First-principles data

With DFT-LDA, we obtain for the neutral Al vacancy in NiAl (nickel monoaluminide) in R-3m (under +1.6% of biaxial strain in the (0001) plane ({111} on the underlying cubic axes), 32-atom cell) an electronic density of states near the Fermi level (within about 0.4 eV) of 0.542 states/eV per atom.
Calculations on vanadium incorporated on the Mo sublattice in NbMoSe2Te2 in P3m1 (1 in 4) with DFT (PBE) (remark: doubtful) yield an electronic density of states near the Fermi level (within about 0.4 eV) of 0.578 states/eV per atom.
With DFT-LDA, we obtain for a neutral interstitial O atom in SrPd5 in P6/mmm (36-atom cell) an electronic density of states near the Fermi level (within about 0.4 eV) of 0.831 states/eV per atom.
Calculations on Ti3GaO6 in R3 with DFT (PBE) yield an electronic density of states near the Fermi level (within about 0.4 eV) of 0.574 states/eV per atom, a spin polarisation near the Fermi level of 10.58 % and a largest local spin magnetic moment μ_spin of 0.419 μ_B.
With DFT-LDA, we obtain for tetragonal WSi2 in I4/mmm an electronic density of states near the Fermi level (within about 0.4 eV) of 0.138 states/eV per atom.
Calculations on YNb6Sn6 in P6/mmm with DFT (PBE) yield an electronic density of states near the Fermi level (within about 0.4 eV) of 0.437 states/eV per atom.
With r2SCAN+SOC, we obtain for the neutral W vacancy (site 2 of 2) in Hf3W3C5 in Cm (33-atom cell) an electronic density of states near the Fermi level (within about 0.4 eV) of 0.298 states/eV per atom.
With r2SCAN meta-GGA, we obtain for Zr3Co2Ni2Si5 in Pmm2 an electronic density of states near the Fermi level (within about 0.4 eV) of 0.352 states/eV per atom.
With DFT (PBE), we obtain for SiSn in I-4m2 an electronic density of states near the Fermi level (within about 0.4 eV) of 0.119 states/eV per atom.
With DFT (PBE), we obtain for a neutral P vacancy in Mg2Ni3P in R-3m (24-atom cell) an electronic density of states near the Fermi level (within about 0.4 eV) of 0.485 states/eV per atom.
Calculations on a neutral Se-on-Te antisite in PtSeTe in P-3m1 (24-atom cell) with DFT-LDA yield an electronic density of states near the Fermi level (within about 0.4 eV) of 0.372 states/eV per atom.
With r2SCAN+rVV10, we obtain for Fe incorporated on the Ni sublattice (site 2 of 2) in CoNi3Si8 in P4/mmm (1 in 12) an electronic density of states near the Fermi level (within about 0.4 eV) of 0.144 states/eV per atom.